Zr2TaC3 in I4/mmm, No. 139, nitrogen dissolved at low concentration by DFT-PBEsol => heat of solution of N on C's site -3.03 eV, heat of solution of N on C's site at saturation 0.21 eV, change of volume by one atom of N on C's site -1.5 Å³
Y4C5 in Pbam, No. 55, nitrogen dissolved at low concentration by DFT-r2SCAN => heat of solution of N on C's site -3.14 eV, heat of solution of N on C's site at saturation 0.44 eV, change of volume by one atom of N on C's site -5.0 Å³
Ti7TaC8 in Fm-3m, No. 225, nitrogen dissolved at low concentration by DFT-r2SCAN => heat of solution of N on C's site -3.13 eV, heat of solution of N on C's site at saturation 0.04 eV, change of volume by one atom of N on C's site -1.3 Å³
Ti3VC4 in Cmmm, No. 65, nitrogen dissolved at low concentration by DFT-r2SCAN => heat of solution of N on C's site -2.05 eV, heat of solution of N on C's site at saturation 0.18 eV, change of volume by one atom of N on C's site -1.1 Å³